First-principles data

r²SCAN+U+rVV10 gives CsRbCo2Br8 [P-1] a magnitude of the Rb quadrupole coupling constant of 3.25 MHz, a highest nuclear quadrupole resonance frequency of rubidium of 1.63 MHz, an electric field gradient Vzz at Co of 15.6 ×10²¹ V/m², an EFG asymmetry parameter η at the Co site of 0.13, a magnitude of the Co quadrupole coupling constant of 158 MHz and a highest nuclear quadrupole resonance frequency of cobalt of 33.8 MHz.
r2SCAN gives Sc4GeC2As [P-6m2] a Sc 3d contribution to N(EF) in states per eV per Sc atom of 0.16, a Ge 4s contribution to N(EF) in states per eV per Ge atom of 0.022, a Ge 4p contribution to N(EF) in states per eV per Ge atom of 0.32, a C 2p contribution to N(EF) in states per eV per C atom of 0.025, an As 4s contribution to N(EF) in states per eV per As atom of 0.007 and an As 4p contribution to N(EF) in states per eV per As atom of 0.43.
r²SCAN+rVV10 gives La2S3 (lanthanum sulfide) [Pnma, orthorhombic] a me* along c of 0.48 mₑ, an electron mass parallel to the a-axis of 0.51 mₑ and an electron effective mass me* along the b direction of 0.52 mₑ.
r2SCAN gives BaFeN3 [Cmcm, orthorhombic] a nearest-neighbour spacing d(N–N) of 1.23 Å, a closest Fe–N contact distance of 1.81 Å and a closest Ba–N contact distance of 2.92 Å.
r²SCAN+U gives LiCuPtO4 [Imma, orthorhombic] a Cu 3d contribution to N(EF) in states per eV per Cu atom of 0.28, a Pt 5d contribution to N(EF) in states per eV per Pt atom of 0.66 and an O 2p contribution to N(EF) in states per eV per O atom of 0.41.
r2SCAN gives Sc4SiSe2S [P2/m, monoclinic] a free-carrier plasma energy without interband screening of 3.98 eV, a lowest principal unscreened plasma frequency of 3.35 eV, a lowest volume plasmon energy Ep of 18.22 eV, a solar absorptance at zero transmittance of 57 %, a T_lum (film thickness 10 nm) of 42 % and an energy width ΔE of the hyperbolic window of 0.00 eV.
r²SCAN+U gives Fe2PaHfO8 [I-4m2, tetragonal] a ΔEf of -2.68 eV/atom.
r2SCAN predicts that LaCuAl3 [I4mm] has a calculated band-gap energy of 0.00 eV.
r2SCAN gives Sr3Pt4Ga7 [C2/m] a number of 5d electrons per platinum atom in filled states of 9.1, a mean energy of the filled platinum 5d states measured from the Fermi level of -3.42 eV, a number of 4s electrons per gallium atom in filled states of 1.3, a mean energy of the filled gallium 4s states measured from the Fermi level of -6.29 eV, a number of 4p electrons per gallium atom in filled states of 2.2 and a mean energy of the filled gallium 4p states measured from the Fermi level of -3.17 eV.
r2SCAN gives Ra2Ag5AmS6 [C2/m, monoclinic] a magnetic moment of 0.43 μB per atom.
r²SCAN+rVV10 gives KBiZnSe3 [P21/m] a magnitude of the Bi quadrupole coupling constant of 97.7 MHz, a highest nuclear quadrupole resonance frequency of bismuth of 16.1 MHz, an electric field gradient Vzz at Zn of -1.85 ×10²¹ V/m², an EFG asymmetry parameter η at the Zn site of 0.54, a magnitude of the Zn quadrupole coupling constant of 5.46 MHz and a highest nuclear quadrupole resonance frequency of zinc of 1.56 MHz.
r2SCAN gives Cs2PdCdH6 [Fm-3m, cubic] a calculated band-gap energy of 1.66 eV.
r2SCAN gives Ti2Au8Zn [C2/m, monoclinic] a λ_dip (reflectance) of 560 nm and a dip reflectance of 50 %.
r2SCAN gives Hf8C4ON3 [R-3m, rhombohedral] a Hf 5d contribution to N(EF) in states per eV per Hf atom of 0.28, a C 2p contribution to N(EF) in states per eV per C atom of 0.075, an O 2p contribution to N(EF) in states per eV per O atom of 0.072 and a N 2p contribution to N(EF) in states per eV per N atom of 0.080.
r2SCAN predicts that Rb2CaGeBr6 [Fm-3m, cubic] has a r²SCAN energy gap without spin-orbit interaction of 3.56 eV.
r2SCAN predicts that La2Y2Rh3 [I2_13, cubic] has a g(EF) of 0.55 per eV per atom.